Computed values

At the DFT code (PBE) level, a Σ5(210) Ta boundary containing Si solute shows a solute segregation energy of -2.03 eV per solute, an embrittling potency of -0.513 eV per solute, a segregation energy of the least strongly bound solute atom of -2.03 eV and a GB expansion δz of 0.632 Å.
According to DFT (PBE), a Σ5(310) Co boundary containing Y solute has a solute segregation energy of -2.26 eV per solute, a segregation energy of the least strongly bound solute atom of -2.26 eV and a GB expansion δz of 1.38 Å.
At the DFT (PBE) level, the Σ5(100) twist boundary in nickel with segregated boron shows a solute segregation energy of -1.73 eV per solute, an embrittling potency of -0.905 eV per solute and a segregation energy of the least strongly bound solute atom of -1.73 eV.
According to our DFT code (PBE), Fe Σ3(111) with Ta and Zr has a solute segregation energy of -1.15 eV per solute and a GB expansion δz of 1.57 Å.
At the VASP (PBEsol) level, the Be-segregated Σ3(111) GB in Nb shows a solute segregation energy of -1.78 eV per solute, an embrittling potency of -1.01 eV per solute, a segregation energy of the least strongly bound solute atom of -1.78 eV and a GB expansion δz of 0.403 Å.
At the DFT (PBE) level, the Σ5(310) symmetric tilt grain boundary of Ni with segregated B and Zr shows a solute segregation energy of -1.56 eV per solute, an embrittling potency of -0.585 eV per solute and a segregation energy of the least strongly bound solute atom of -1.18 eV.
At the VASP (PBEsol) level, a Σ5(310) Cu boundary containing Y solute shows a solute segregation energy of -2.13 eV per solute, an embrittling potency of -0.547 eV per solute, a segregation energy of the least strongly bound solute atom of -2.13 eV and a GB expansion δz of 1.35 Å.
At the DFT code (PBE) level, Ni Σ5(100) twist with B and Bi shows a solute segregation energy of -1.38 eV per solute and an embrittling potency of 0.543 eV per solute.
At the DFT (PBE) level, Nb Σ3(111) with two B shows a solute segregation energy of -1.43 eV per solute, an embrittling potency of -0.645 eV per solute, a segregation energy of the least strongly bound solute atom of -1.44 eV and a GB expansion δz of 0.466 Å.
At the VASP (PBEsol) level, a Σ5(210) Cu boundary containing Hf solute shows a solute segregation energy of -1.03 eV per solute, an embrittling potency of -0.852 eV per solute, a segregation energy of the least strongly bound solute atom of -1.03 eV and a GB expansion δz of 0.834 Å.
According to spin-polarised PBE, Fe Σ3(111) with C and W has a solute segregation energy of -0.743 eV per solute, an embrittling potency of -0.491 eV per solute, a segregation energy of the least strongly bound solute atom of -0.418 eV and a GB expansion δz of 0.881 Å.
At the spin-polarised PBE level, the Fe Σ3(111) grain boundary co-doped with Ta and Ti shows a solute segregation energy of -0.706 eV per solute, a segregation energy of the least strongly bound solute atom of -0.665 eV and a GB expansion δz of 1.41 Å.
According to our DFT code (PBE), Fe Σ5(310) with Be and Mo has a solute segregation energy of -0.523 eV per solute, an embrittling potency of -0.436 eV per solute and a GB expansion δz of 1.01 Å.
At the DFT (PBE) level, a Σ5(310) Cu boundary containing B solute shows a solute segregation energy of -1.33 eV per solute, an embrittling potency of -0.710 eV per solute, a segregation energy of the least strongly bound solute atom of -1.33 eV and a GB expansion δz of 0.477 Å.
According to our DFT code (PBE), a Σ5(310) vanadium bicrystal with two carbon atoms at the interface has a solute segregation energy of -1.65 eV per solute, an embrittling potency of -1.13 eV per solute and a GB expansion δz of 0.310 Å.